Simulation summary

formula  symmetry  theory  result
Sr$_4$GaBi$_4$  No. 137  r²SCAN+rVV10  magnitude of C$_Q$(Ga) 2.22 MHz; max. NQR freq. (Ga) 1.11 MHz; V$_{zz}$(Bi) 54.7 ×10²¹ V/m²; η of the EFG at Bi 0.09; magnitude of C$_Q$(Bi) 558 MHz; max. NQR freq. (Bi) 92.9 MHz
Ca2Au3Si  Pmm2  r²SCAN  small-sphere absorption in water over the 400–700 nm range 23 μm²/μm³; small-sphere absorption in water over the 700–1350 nm range 9.1 μm²/μm³
La$_3$NiAu$_3$  No. 44  r²SCAN  real permittivity ε′ at 633 nm -5.2; imaginary part of the dielectric function at 633 nm 14
NH4(HF)4F  I41/a  r²SCAN+rVV10  first-neighbor distance r(H–F) 0.97 Å; first-neighbor distance r(N–H) 1.02 Å